Simulation summary

Compound	Space group	Case	Method	Heat of formation [eV atom⁻¹]	measured
HfZr₃W₂Re₆	P3m1	-	DFT (r2SCAN)	-0.35	-
FeVSiO5	P4122	-	r2SCAN+U	-2.48	-
Ca₅CAs₂	R3̄m	-	DFT (r2SCAN)	-0.68	-
MoSi₃	I4/mmm	-	DFT (r2SCAN)	0.04	-
SrMo2O7	P1	-	DFT (r2SCAN)	-2.46	-
VO (vanadium monoxide)	Cmcm	-	r2SCAN+U	-2.11	VO (NaCl type, Fm-3m): formation enthalpy = -420 kJ/mol
Ba₂V₃(PF₆)F₁₈	R32	-	hybrid DFT (HSE06)	-3.08	-
CaNi₅N₄	P4̄m2	-	DFT (r2SCAN)	-0.03	-
Sr4ON2	Pnma	-	DFT (r2SCAN)	-1.22	-
Mo₂FeCoPt₄	P4/mmm	-	DFT (r2SCAN)	-0.30	-
CuIn2WO4	P2/m	-	DFT (r2SCAN)	-1.41	-
ScAgC	C2/m	-	DFT (r2SCAN)	-0.20	-
Sr3P2	I41/amd	no spin	DFT (r2SCAN)	-1.04	Sr3P2 (phase not stated): formation enthalpy = -152 kcal/mol (298 K)
LaGaBr₆	P2/c	spin-restricted	r2SCAN+rVV10	-1.53	-
Li₂Mn₂GeO₅	Pnma	-	DFT (r2SCAN)	-1.98	-
Au2GeMoO6	P21/m	-	DFT (r2SCAN)	-1.29	-